Calculated properties

* TiTaO4I (Pm), no spin: r²SCAN+rVV10 volume per atom 16.2 Å^3/atom
* Li4Zn3BeN4 (P-43m): DFT-HSE06 volume per atom 8.8 Å^3/atom